DFT results

1. cubic MoVW2 in #225, on the lattice of Nb2VMo: DFT-HSE06 density of states within about 0.2 eV of the Fermi energy 0.354 states/eV per atom, mean Fermi speed 7.778 10⁵ m/s